Calculated properties

[r2SCAN+rVV10 with HSE06 band edges] ordered Mg0.75Cd0.25Te (space group P-43m, cubic), Si(Cd) center, ordered structure, atoms exchanged with the bulk elements (remark: not checked against measurements): formation energy for E_F in the middle of the band gap = 2.57 eV, ground-state defect charge for E_F − E_V = E_g/2 = 1 e
[HSE] ordered Mg0.125Zn0.875Se (space group F-43m, cubic), As(i) center, ordered structure, atoms exchanged with the bulk elements (remark: a lower state may be missing; not checked against measurements): formation energy for E_F in the middle of the band gap = 3.39 eV, ground-state defect charge for E_F − E_V = E_g/2 = 1 e, formation energy at the VBM for charge state +1 = 2.14 eV, formation energy at the VBM for charge state 0 = 3.67 eV, formation energy at the VBM for charge state -1 = 5.41 eV